When Rb4CaBr6(10-11) (R-3c, no. 167) (Br-terminated, with 2 Rb beneath, from the bulk band edges) is calculated with r²SCAN+rVV10, the conduction band minimum below the vacuum level is 1.1 eV.
When the (001) surface of SrSb2 (P21/m) (ending in Sb over Sr) is calculated with r²SCAN+rVV10, the workfunction is 3.0 eV.
When the (110) surface of BeCN2 (I-42d) (ending in N over BeC) is calculated with DFT (r2SCAN), the displacement of surface nitrogen atoms away from the middle of the slab is -0.15 Å.
When Mn2GeO4(101) (Pbam, no. 55) (O-terminated, with O beneath, from the bulk band edges) is calculated with r²SCAN+U, the conduction band minimum below the vacuum level is 3.2 eV.